DFT results

- Hf₄ZrN₅ in R3̄m, under 6 GPa pressure: LAK D(E) averaged from about 0.2 eV below to about 0.2 eV above EF 0.285 states/eV per atom
- Hf₃Mo₃Sn₂ in R32, under biaxial strain of -2.4% in the (112̄0) plane: MS2 D(E) averaged from about 0.2 eV below to about 0.2 eV above EF 0.853 states/eV per atom
- Zr₄C₃N in Pm3̄m: GGA-PBEsol formation energy from the elements -1.23 eV atom⁻¹
- Pb₂TiSnO₆ in Pmm2, biaxially strained by +1.5% in the (010) plane, cell otherwise fixed: vdW-DF-cx average electron effective mass 0.60 m0